RPBE on rescaled PBEsol geometries run on cobalt metal [P6₃/mmc, hexagonal], step along [-12-10] on the (10-10) surface, (303̄1) vicinal slab, no reconstruction, step height 1 layer, terrace width 11.9 Å, short first interlayer spacing on the terrace, lowest-energy step-edge termination (PBEsol), minimum coordination number 8 at Co (remark: the same calculation in r2SCAN+rVV10 missed its lab check) finished: E_step per period along the step = 268 meV, step formation energy β per unit length = 106.5 meV/Å